Calculated properties

Crystal  Space group  Theory  Mean atomic volume [Å3/atom]
FeNiTl$_{2}$F$_{7}$  Imma  PBE+U  15.9